| Crystal | Symmetry | Method | Minimum optical phonon frequency ω_min at the Γ point (imaginary modes negative) [cm-1] |
|---|---|---|---|
| rhombohedral CdZnAsH | R-3m | MACE-MPA-0 (machine-learned potential) | -166.9 |